Calculated properties

## CaRh2Zn2B (P4/mmm)
GGA-PBEsol results
ρ(300 K): 23 μΩ-cm

## ZrNiCu4 (F-43m)
GGA-PBEsol results
ρ(300 K): 25 μΩ-cm

## MgW4AlC2 (P-6m2)
GGA-PBEsol results
ρ(300 K): 30 μΩ-cm

## WMoGe4 (Cmmm)
r²SCAN results
ρ(300 K): 25 μΩ-cm